Computed values

MoPt<sub>2</sub>Si<sub>2</sub>Ge, (010)-oriented slab, about 9 Å thick, orientation given in the ordered crystal's axes, with tin in place of the outermost silicon | HSE06 | theoretical band gap: 0.0 eV
ScPdGa (Pnma), (001) surface, 11.2 Å film | LDA | work function: 4.5 eV
CsHO(110) slab (Pnma), 9.2 Å thick | HSE06 | surface energy: 0.1 J/m2
RbBaBr<sub>3</sub> (Pmmn), Ca substituting for Rb, site fraction 1/6 | r²SCAN | net spin moment of the cell: 1 μB | largest spin moment on one atom: 0.075 μB
Zr<sub>4</sub>TiN<sub>5</sub>(110) slab (I4/m), 20.1 Å thick | r2SCAN+SOC (remark: doubtful: it includes the strain energy of another functional's geometry) | surface energy: 2.3 J/m2
AlN (P4<sub>2</sub>/mnm), Sc substituting for Al, site fraction 1/32 | PET-MAD-S 1.6 (machine-learned potential) | substitution energy: -0.1 eV
In2Al2BAs3P2 (Cm) | PET-OMat-S+D3(BJ) (machine-learned potential) | longitudinal speed of sound in a polycrystal: 5.283 km/s | transverse speed of sound in a polycrystal: 2.910 km/s | elastic Debye temperature: 347.8 K
TaNb<sub>2</sub>W<sub>8</sub> (C2/m) | PBEsol | volume: 16 Å³/atom
CaNbO<sub>3</sub>(11-20) slab (R3c), 5.6 Å thick | PBEsol | theoretical band gap: 0.0 eV
Fr<sub>2</sub>KAgF<sub>6</sub> (Fm-3m), neutral O interstitial, calculated in a cell of 30 atoms | r²SCAN | largest shift of a host atom: 0.849 Å
Sr<sub>2</sub>FeNbO<sub>6</sub> (P2<sub>1</sub>/c) | PET-OMat-S (machine-learned potential) (remark: not the ground state; doubtful) | volume: 13 Å³/atom
NbMo<sub>8</sub> (I4/mmm) | PBEsol | density of states within about 0.4 eV of the Fermi level: 0.618 states/eV per atom
KLiCu<sub>2</sub>Br<sub>4</sub>(001) slab (I222), 12.5 Å thick | vdW-DF3-opt2 (remark: doubtful: it includes the strain energy of another functional's geometry) | surface energy: 0.2 J/m2
Mg<sub>5</sub>AgZn<sub>2</sub> (I4/mcm) | PBEsol | elastic constant C33: 62.06 GPa | elastic constant C44: 29.34 GPa | Poisson's ratio (Hill average): 0.278
NbRhNi (Amm2), (010) surface, 3.6 Å film | PBEsol | theoretical band gap: 0.0 eV
RuLaBa$_{2}$O$_{6}$ (P$\bar{1}$), neutral missing Ba atom, cell size N$_{atoms}$ = 30 | PBEsol (remark: not the ground state; doubtful) | theoretical widest gap near the Fermi level: 0.223 eV | theoretical gap between filled and empty levels: 0.000 eV
NiZnAs (P4/nmm), neutral Ni interstitial, 24-atom cell, from the pure elements | r²SCAN | formation energy: 0.5 eV
WNiRu<sub>3</sub> (Cm) | PET-OMat-S (machine-learned potential) | transverse speed of sound in a polycrystal: 3.085 km/s | elastic Debye temperature: 428.5 K
Pt<sub>8</sub>Ni (I4/mmm) | PBEsol | transverse speed of sound in a polycrystal: 2.014 km/s | elastic Debye temperature: 276.4 K
Cs<sub>2</sub>CaZn<sub>2</sub>Se<sub>4</sub> (C2/m) | HSE06 | theoretical band gap: 2.9 eV
ScAl3N4 (Amm2), neutral Al vacancy (site 1 of 2), 64-atom cell | r²SCAN | net spin moment of the cell: 3 μB | largest spin moment on one atom: 0.639 μB
HfSn4SSe9, As substituting for Se (site 2 of 9) in a sheet, 1 in 18 | PBEsol (remark: doubtful) | work function: 5.7 eV
LaFAt<sub>2</sub> (R3m), nanosheet, 3L | LDA | theoretical smallest direct gap: 1.989 eV
Sr<sub>2</sub>Ca<sub>3</sub>LaTe<sub>6</sub> (C2/m), neutral Te vacancy defect (next to 3 Ca and 3 Sr), relative to the pure elements, supercell of 36 atoms | r²SCAN | formation energy: 4.6 eV